Computed values

ZnMoO4 (P2/c), Ge substituting for Mo, 1 in 4
functional: HSE06
substitution energy: 5.46 eV

Mo₂CSi (No. 187), vanadium atom occupying a Mo lattice site, substitution level 1/18
functional: PBEsol
substitution energy: -0.21 eV

HfSn₃S₇Se (No. 8), As_S (site 5 of 7), substitution level 1/14
functional: rVV10
remark: doubtful: it relaxed to a cell whose proportions differ from the given one's by over 8%
substitution energy: 1.80 eV

Nb₂TiVO₈ (No. 44), N_O (site 1 of 4), substitution level 1/24
functional: r2SCAN
substitution energy: 3.12 eV

Ba₂LaHfO₆ (No. 12), Nb_Hf, substitution level 1/4
functional: r2SCAN
remark: doubtful
substitution energy: -0.83 eV

tricalcium divanadate (Ca₃V₂O₈) (No. 12), Te_Ca (site 2 of 2), substitution level 1/12
functional: PBEsol
substitution energy: 7.29 eV

MgRh₂Pt (No. 123), Ru_Rh, substitution level 1/16
functional: PET-OMat-S (machine-learned potential)
substitution energy: 0.73 eV

La₂PtCu₃Al₄ (No. 21), Hg_Al (site 2 of 3), substitution level 1/12
functional: PET-OMat-S (machine-learned potential)
substitution energy: 0.70 eV